| compound | case | method | remark | length of the shortest gallium–oxygen bond [angstrom] | longest Ga-O bond distance [angstrom] |
|---|---|---|---|---|---|
| hydroxylated β-Ga₂O₃(010) surface with 5.8 terminal and 5.8 bridging OH groups per nm² | surface Ga atom (bonded to 4 O; 1.6 Å below the surface's top heavy atom; one of 4 alike) | r2SCAN+rVV10 | - | 1.80 | 1.89 |
| OH-terminated amorphous InGaZnO₄ (6.9 OH nm⁻²) | surface Ga atom (bonded to 5 O; 1.8 Å below the surface's top heavy atom) | r2SCAN+rVV10 | one small patch, and a learned potential made the glass; the surface is metastable, as it has a lower form | 1.91 | 1.97 |